compound, symmetry, system, method, result
TiMo3Se7Te, P1, "S substituting for Se (site 3 of 7), 1 in 14", OFR2, electronic DOS in a window of about ±0.4 eV centered on the Fermi energy 0.374 states/eV per atom
Co7Pd2Ni5, "P3m1, No. 156", -, r²SCAN+rVV10, electronic DOS in a window of about ±0.4 eV centered on the Fermi energy 0.987 states/eV per atom; spin polarisation near the Fermi level -69.95 %; maximum spin magnetic moment on a single atom 1.992 μ_B
Mg9LaGa3, "P-1, No. 2", -, hybrid DFT (HSE06), electronic DOS in a window of about ±0.4 eV centered on the Fermi energy 0.338 states/eV per atom
ZrNi2Si2, "I4/mmm, No. 139", "Cd replacing Zr, 1 of 5 replaced", DFT (LDA), electronic DOS in a window of about ±0.4 eV centered on the Fermi energy 0.546 states/eV per atom
CuMn5S8, "I-4m2, No. 119", "Cd replacing Mn (4-fold site), 1 of 10 replaced", hybrid DFT (HSE06), electronic DOS in a window of about ±0.4 eV centered on the Fermi energy 0.276 states/eV per atom; spin polarisation near the Fermi level 98.99 %; total spin moment per cell 25 μ_B; maximum spin magnetic moment on a single atom 3.988 μ_B
CoNi7, "P-6m2, No. 187", "Fe replacing Ni (site 1 of 3), 1 of 21 replaced", DFT-PBEsol, electronic DOS in a window of about ±0.4 eV centered on the Fermi energy 1.370 states/eV per atom; spin polarisation near the Fermi level -69.54 %; total spin moment per cell 21 μ_B; maximum spin magnetic moment on a single atom 2.763 μ_B
Ti2W, I4/mmm, "neutral W vacancy, 27-atom cell", hybrid DFT (HSE06), electronic DOS in a window of about ±0.4 eV centered on the Fermi energy 1.131 states/eV per atom
2H-niobium disulphide, -, -, BEEF-vdW, electronic DOS in a window of about ±0.4 eV centered on the Fermi energy 0.709 states/eV per atom
Y2Ir3Zn, "R-3m, No. 166", "neutral antisite Ir on the Zn sublattice, calculated in a cell of 24 atoms", hybrid DFT (HSE06), electronic DOS in a window of about ±0.4 eV centered on the Fermi energy 0.520 states/eV per atom
LaScIn, "P4/nmm, No. 129", "Zn replacing In, 1 of 8 replaced", DFT (r2SCAN), electronic DOS in a window of about ±0.4 eV centered on the Fermi energy 1.097 states/eV per atom
VSiC2, "P3m1, No. 156", "neutral vacancy on the C sublattice (site 4 of 6), calculated in a cell of 48 atoms", DFT (LDA), electronic DOS in a window of about ±0.4 eV centered on the Fermi energy 0.446 states/eV per atom
HfTi3Ta4Si4, Amm2, -, DFT (r2SCAN), "electronic DOS in a window of about ±0.4 eV centered on the Fermi energy 0.525 states/eV per atom; energy of mixing ΔE_mix (reference states: TiTaSi and HfTaSi, both in space group I4/mmm) 8.869 meV/atom"